crystal  symmetry  theory  remark  result
Ac5Am  Cmmm  DFT-r2SCAN  -  magnetisation 0.35 T; spin polarisation at Fermi level 27 %
orthorhombic scandium iridium oxide Sc3IrO  Cmcm  DFT-r2SCAN  metallic, and in good metals electrons carry most of the heat  bulk over shear modulus 2.40; longitudinal sound speed 5.40 km/s; transverse sound speed 2.80 km/s; mean sound speed 3.13 km/s; Debye temperature 369 K; minimum lattice thermal conductivity 0.96 W/(m K)